Compound; Symmetry; System; Functional; Result
Fe4Si; I4/m; (100) surface; r²SCAN; electron work function 4.06 eV
MgIn₂SnAs₄; I4̄2m; Co at the Sn position (Co_Sn); the study of a defect (r2SCAN+rVV10, along one configuration coordinate); "full width at half height of the defect luminescence band at 300 K 0.20 eV; defect electron-phonon coupling strength (Huang-Rhys S) 6.2"
Ge2P2Se5; P-3m1; -; HSE06+D3; cell volume per atom 20.2 Å³/atom
CsTlO₂; P6₃/mmc; -; HSE; "calculated E_g^dir 2.24 eV; calculated electronic band gap E_g with SOC included 2.11 eV"